With DFT (PBEsol), we obtain for a (010)-oriented surface of monoclinic Pb6Se5Te (space group #12) (19.6 Å thick film) an E_vac − E_CBM of 4.28 eV.